DFT results

Calculations on AuAl (P$\bar{6}$m2) with HSE12s yield a mean atomic volume of 19 A^3/atom.

With LDA, we obtain for monoclinic Rb₂Cs₂HFBr₂ (P2/m) a ΔH$_{f}$ of -1.7 eV/atom.

With EAM (force field), we obtain for Ti$_{2}$TaW$_{5}$ (C2/m) (+3% (001) biaxial strain) an E$_{strained}$ − E$_{unstrained}$ of 34.46 meV atom⁻¹ and a ⟨σ$_{∥}$⟩ (tension positive) of 10.62 GPa.

Calculations on MgVO$_{3}$ (Cmcm) with HISS yield a calculated electronic band gap of 5.4 eV.

Calculations on Rb$_{2}$PBr$_{5}$ (I4mm) with rMGGAC yield a m$_{h}$* (harmonic average over directions) of 2.376 m_0.

Calculations on Sn2S3Te (P-3m1) (+1% biaxial strain in the (0001) plane) with r2SCAN+D3(BJ) (remark: without LO-TO splitting) yield a highest-frequency Γ mode without LO–TO splitting of 306 1/cm.

With LAK, we obtain for WMoRu$_{4}$Ir$_{2}$ (Amm2) a DOS near E$_{F}$ (about ±0.2 eV) of 0.564 states/eV per atom.

Calculations on Sr$_{2}$PtCu$_{3}$ (R$\bar{3}$m) (lattice fixed to that of Sr$_{2}$PtPd$_{3}$) with r²SCAN yield an electrical resistivity at 300 K of 66 micro-ohm cm.

With PBEsol, we obtain for Cs3Li3As2 (R-3m) a mean atomic volume of 33 A^3/atom.

With r²SCAN, we obtain for KBaYWO$_{6}$ (F$\bar{4}$3m) a calculated minimum direct energy gap of 2.969 eV.

Calculations on Zr$_{2}$Ta$_{3}$Ir (R$\bar{3}$m) with r²SCAN yield a (ρλ)_c of 16.67 10⁻¹⁶ Ω m².

Calculations on ZnHg3Se4 (I-42m) (on the lattice of CdHg3Se4) with HSE06 yield a calculated electronic band gap of 0.2 eV.

Calculations on ScInN$_{2}$ (I4$_{1}$/amd) with PBEsol yield a K$_{0}$ of 194 GPa.

Calculations on MgTi2C (R-3m) with PBEsol (remark: doubtful) yield a Drude ħω_p (ab-plane component) of 2.950 eV.

Calculations on Ag2GeTeO6 (R3) with MACE-MPA-0 (machine-learned potential) (remark: without LO-TO splitting) yield a highest-frequency Γ mode without LO–TO splitting of 622 1/cm.

With SCAN, we obtain for BaSnSSe (Pmm2) a calculated electronic band gap of 0.6 eV.

With r2SCAN+D3(BJ), we obtain for carbonyl sulphide (COS) (R3m) a lowest q = 0 optical phonon frequency ν$_{opt}$ (minus sign if imaginary) of 107.0 1/cm.

With HSE12s, we obtain for Y$_{6}$InBiO$_{2}$ (Fm$\bar{3}$m) a DOS near E$_{F}$ (about ±0.4 eV) of 0.767 states/eV per atom, an arithmetic mean of the Voigt and Reuss shear moduli of 23.62 GPa, a modulus of elasticity (Hill average) of 64.83 GPa, a highest Γ-point phonon frequency of the simulation cell of 358.4 1/cm, a mixing enthalpy with respect to Pm$\bar{3}$m Y$_{3}$InO and Pm$\bar{3}$m Y$_{3}$BiO of 4.960 meV atom⁻¹ and a VRH Poisson's ratio of 0.372.

Calculations on Ta$_{2}$MoPd (Fm$\bar{3}$m) with LDA yield a mean atomic volume of 16 A^3/atom.

Calculations on tetragonal potassium azide with HSE06 yield a calculated minimum direct energy gap of 5.566 eV.

Calculations on Y2HfNiCu2Al3 (Amm2) with vdW-DF3-opt2 yield a DOS near E$_{F}$ (about ±0.2 eV) of 0.755 states/eV per atom.

Calculations on lead(II) titanate (PbTiO$_{3}$) (P2$_{1}$/m) (+3% biaxial strain parallel to (100), zero out-of-plane strain) with DD-PBE0+SOC yield a calculated minimum direct energy gap of 4.414 eV.

Calculations on Cs3SO4H (P-43m) (on the lattice of Cs3SO4F) with vdW-DF2 (remark: without LO-TO splitting) yield a highest-frequency Γ mode without LO–TO splitting of 931 1/cm.

With HSE06, we obtain for Ni$_{5}$SbTe$_{2}$ (I4/mmm) (P = 2 GPa) a DOS near E$_{F}$ (about ±0.2 eV) of 0.388 states/eV per atom.